First-principles data

Y2Au3Al4Si [P-4m2] by DFT-r2SCAN => ε_2 at 3 eV excluding the intraband (Drude) term 15, ε_2 at 5 eV excluding the intraband (Drude) term 6.9
triclinic ZrAg2Rb2SeS3 [P1] by r2SCAN+rVV10 => avg. Bader vol. (Rb) 28.5 Å^3, avg. Bader vol. (Ag) 22.5 Å^3, avg. Bader vol. (Zr) 14.0 Å^3, avg. Bader vol. (Se) 36.0 Å^3, avg. Bader vol. (S) 32.0 Å^3
monoclinic RhNaCl4 [C2/c] by r2SCAN+rVV10 => formation energy relative to the convex hull 47 meV atom⁻¹, E_coh per atom 3.33 eV per atom, crystallographic density D_x 3.18 g/cm³
tetragonal SnMg2SiAs4 [I-4] by r2SCAN+rVV10 => electron DOS effective mass 0.23 m_e, 300 K effective density of conduction-band states N_C 2.8e+18 cm^-3, E_CB2 − E_CB1 0.12 eV, effective mass (holes) 0.61 m_e, m*_DOS,h 1.0 m_e, 300 K effective density of valence-band states N_V 2.7e+19 cm^-3